Computed values

* monoclinic Sc6O4Se5 (space group C2/m, No. 12): r2SCAN+rVV10 shear modulus μ 38 GPa, Young's modulus (Y) 101 GPa
* tetragonal ZnAl2SiAs4 (space group I-42m, No. 121): DD-r2SCANH with spin-orbit coupling excess of the smallest direct bandgap over the fundamental bandgap at the DD-r2SCANH level 0.00 eV
* Sc9Mg3O2 (space group P-3m1): r2SCAN meta-GGA volume per atom 20 A^3/atom
* Ba3SnTe (space group Pnma): HSE06 hybrid DFT calculated bandgap 0.7 eV
* ScS (space group P63/mmc), (20-21) surface: r2SCAN meta-GGA γ_surf 1.1 J/m²
* delafossite CuCoO2 (space group R-3m, No. 166): r2SCAN+U net spin moment 0.0 μB per atom
* hexagonal ScPt2Be3 (space group P6/mmm, No. 191): r2SCAN meta-GGA net spin moment 0.1 μB per atom
* monoclinic ZnInAl2As3Se (space group Pm, No. 6), temperature: 300: Boltzmann equation in PET-MAD, on a structure that the potential relaxed and DFT didn't isotropic average of the lattice thermal conductivity κ_l at 300 K from MLP-based BTE calculations 10.67 W/m-K, MLIP-BTE lattice thermal conductivity κ_L in the best-conducting direction at 300 K 11.14 W/m-K, phonon thermal conductivity κ_ph in the direction where it is lowest, from the Boltzmann equation with an ML potential at 300 K 10.01 W/m-K, max/min LTC anisotropy at 300 K (MLIP-BTE) 1.11, orientation-averaged phonon thermal conductivity at 300 K excluding phonon-isotope scattering (BTE with MLIP force constants) 10.78 W/m-K, average phonon linewidth-to-frequency ratio at 300 K from the Boltzmann transport equation with a machine-learned interatomic potential 0.91 %
* (010)-oriented monoclinic SrAs2 surface (space group P2_1/c, No. 14): r2SCAN+rVV10 E_vac − E_VBM 3.2 eV
* Sr6Mg23Bi (space group Fm-3m), (111) surface: r2SCAN meta-GGA γ_surf 0.7 J/m²
* monoclinic Na4GaAlTa2O10 (space group Cc, No. 9): r2SCAN meta-GGA E_f -2.6 eV atom⁻¹
* hexagonal Hf3Cu4Si2 (space group P-62m, No. 189): r2SCAN meta-GGA net spin moment 0.0 μB per atom
* ReB3 (space group P-6m2): r2SCAN meta-GGA E_f -0.3 eV atom⁻¹
* monoclinic TlTaO3 (space group C2/m, No. 12): r2SCAN meta-GGA volume per atom 17 A^3/atom
* HfZrO4 (space group P-4m2): G₀W₀@r2SCAN, with spin-orbit coupling where it matters, averaged at 300 K, over all directions average effective mass of holes in one-shot GW 1.84 m0
* monoclinic AlAsO4 (aluminium arsenate) (space group P2/c, No. 13), (110) surface plane: r2SCAN meta-GGA γ_surf 1.3 J/m²